First-principles data

r2SCAN+rVV10 run on film of P6₃/mmc Ti(0001) on P6₃/mmc GaS(0001) finished: minimum interfacial distance = 2.30 Å, interface dipole Δ = -0.584 eV
r2SCAN+rVV10 run on film of Pnma PtGe(001) on P3̄m1 MgCl₂(0001) finished: minimum interfacial distance = 3.37 Å, interface dipole Δ = 0.284 eV
r2SCAN+rVV10 run on film of Pnma BaCO₃(001) on R3̄m AgScO₂(0001) finished: separation work = 1.27 J/m2, minimum interfacial distance = 2.10 Å, interface dipole Δ = -0.301 eV
r2SCAN run on Ta2Cr3Ge (P63/mmc) finished: net magnetization = 0.0 μ_B/atom
r2SCAN+rVV10 run on film of Fd3̄m NdMg₂(111) on P6₃mc GaN(101̄0) (remark: this method failed a lab check: work of separation) finished: separation work = 2.77 J/m2
r2SCAN+rVV10 with HSE06 band edges run on F4̄3m CuBr(110)/F4̄3m GaAs(110) interface finished: valence band offset (film relative to the substrate) = -0.602 eV, conduction band offset (film relative to the substrate) = 0.279 eV [experiment: the interface of GaAs with CuBr: valence band offset 0.85 eV (GaAs's edge is the higher, photoemission), conduction band offset 0.74 eV (in size, photoemission)]
r2SCAN+rVV10 with HSE06 band edges run on Fm3̄m Ar(100) contacted by Pm3̄m BaNbO₃(100) (remark: this method failed a lab check: a barrier's change between two metals on one substrate) finished: electron injection barrier = 1.23 eV, hole injection barrier = 9.18 eV
r2SCAN+rVV10 with HSE06 band edges run on Fm-3m CaTe(100) on P3121 Te(10-10) finished: valence band offset (film relative to the substrate) = -0.152 eV, conduction band offset (film relative to the substrate) = 1.46 eV
a learned potential, on a structure that the potential relaxed and DFT didn't run on orthorhombic Re₆ZnAl₂ (Fmmm) finished: volume of the MLFF-optimized structure without DFT optimization = 14.19 Å^3/atom, ΔEf with both energy and relaxation from an ML potential instead of DFT = -0.131 eV/atom, ΔE_MLIP vs. competing phases (MLIP-relaxed, not DFT-relaxed) = 46 meV atom⁻¹
r2SCAN run on orthorhombic CoNi (021) surface (Pbcm) finished: specific surface energy = 2.5 J/m2
r2SCAN+rVV10 run on I4/mcm CuAl2(110) on Fm-3m K2Te(111) finished: minimum interfacial distance = 2.87 Å, interface dipole Δ = 2.10 eV
r2SCAN+rVV10 run on Os(0001) bonded to N-terminated ε-TaN-type TaN(112̄1) finished: ideal work of separation (W_sep) = 3.12 J/m2, min(W_sep, 2γ_metal) = 3.12 J/m2, θc = 98.2 deg, interface spacing = 1.36 Å
r2SCAN+rVV10 run on P63/mmc MoS2(0001) on P-4m2 Ga2AsP(112) [zincblende (110)] finished: separation work = 0.264 J/m2, minimum interfacial distance = 3.45 Å, interface dipole Δ = 0.106 eV
r2SCAN+rVV10 run on P6/mmm TaB2(0001) on R-3m CdCl2(0001), fit 2 finished: minimum interfacial distance = 3.38 Å, interface dipole Δ = 0.213 eV
r2SCAN run on Tb/AlGaAs₂(001) metal-semiconductor junction finished: interface energy E_int = -2.83 J/m2
r2SCAN+rVV10 with HSE06 band edges run on PtTeSe on Mo0.25W0.75Te2 (remark: this method failed a lab check: barrier for holes) finished: valence band offset (bottom layer relative to the top layer) = 0.567 eV
r2SCAN+rVV10 with HSE06 band edges run on Fm-3m LiF(100) on Fm-3m CaO(100) finished: valence band offset (film relative to the substrate) = -4.35 eV, conduction band offset (film relative to the substrate) = 2.18 eV
r2SCAN+rVV10 with HSE06 band edges run on F4̄3m GaP(100) contacted by I4/mmm La₂BiO₂(101) (remark: this method failed a lab check: a barrier's change between two metals on one substrate) finished: electron injection barrier = 1.86 eV, hole injection barrier = 0.353 eV
r2SCAN+rVV10 run on film of P6₃mc PbI₂(0001) [4H polytype] on P4/mmm K₂PdCl₄(111) finished: separation work = 0.139 J/m2, minimum interfacial distance = 3.42 Å, interface dipole Δ = -0.136 eV
r2SCAN+rVV10 with HSE06 band edges run on Pm-3m ZrRu(111) on P21/c NdS2(011) (remark: this method failed a lab check: a barrier's change between two metals on one substrate; 4f levels left out) finished: electron injection barrier = -0.218 eV, hole injection barrier = 1.24 eV
r2SCAN+rVV10 run on film of P6₃/mmc NbSe₂(0001) on P2₁/m V₂O₅(001) (remark: this method failed a lab check: work of separation) finished: separation work = 0.264 J/m2
r2SCAN run on CuBeAlSi2S7 (P31) finished: crystallographic density Dx = 2.46 g/cm^3, E_coh per atom = 4.27 eV/atom
r2SCAN with HSE06 band edges run on HfSi–ZrO₂ interface (remark: a learned potential made the glass; doubtful) finished: hole injection barrier = 4.12 eV
PBEsol run on hexagonal Sc₃AlO₂ (P6₃/mmc) finished: crystallographic density Dx = 3.90 g/cm^3, decomposition energy ΔEd (compound minus competing phases) = 75 meV atom⁻¹, N(EF) = 0.68 per eV per atom